With HSE06 hybrid DFT, we obtain for AlCuGa₂Sr (I4̄m2, tetragonal) (remark: doubtful: it includes the strain energy of another functional's geometry) an enthalpy of formation of -0.37 eV atom⁻¹.